Computed values

a-SiO₂ with 1.4 free OH/nm², top Si atom (originally bonded to 4 O) carrying 3 CH3COO (the surface has 3 H on its O atoms), lateral cell area of 1.45 nm²; r²SCAN+rVV10 (remark: a state may be metastable; another bridge of the slab opens too; one patch of a glass that a learned potential made; the site is in a strained three-membered ring; the surface is metastable, as it has a lower form); Bader charge of the Si atom 3.33 e; total Bader charge of the ligands -2.49 e; outward displacement of the Si atom 1.56 Å; length of the Si atom's shortest bond to the surface 1.59 Å; number of the Si atom's remaining bonds to the surface 1
LiNbO3-type lithium tantalate, substitutional Si impurity at the Ta site; r2SCAN meta-GGA; Bader charge of the Si atom (defect charge +3) 3.32 e; Bader charge of the Si atom (defect charge -1) 3.31 e
orthorhombic Sb2Se3 in Pnma, Si on Sb's site, on the 4c site with 5 Se neighbours at a mean 2.84 Å; r²SCAN+rVV10; Bader charge of the Si atom (defect charge +1) 2.11 e; Bader charge of the Si atom (defect charge -1) 0.89 e
rhombohedral germanium telluride, Si at an interstitial site; r²SCAN+rVV10 (remark: the guest may have taken a host atom's site; this charge state isn't settled); Bader charge of the Si atom (defect charge +2) 0.49 e